r²SCAN+rVV10 gives Eu-doped tetragonal (P42/nmc) HfO2 with Eu on 12.5% of cation sites and compensating vacancies on 3.12% of O sites (no applied stress, one SQS realization with cell contents Hf28Eu4O62) (remark: the tetragonal cell is distorted, and is tetragonal only on average) a volume per cation site of 33.75 Å³.
rev-vdW-DF2 on r²SCAN+rVV10 geometries predicts that one zirconium atom on an unsupported 1H-phase MoS2 monolayer with one sulfur vacancy on the upper side (remark: the same calculation in r2SCAN+rVV10 missed its lab check) has a binding energy (at its deepest site, against the free atom, positive if bound) of 6.94 eV, an energy relative to the free atom (at the transition state for passing through) of -1.74 eV, an energy relative to an adatom on the pristine sheet (at its deepest site) of -3.54 eV and an energy relative to an adatom on the pristine sheet (at the transition state for passing through) of 1.67 eV.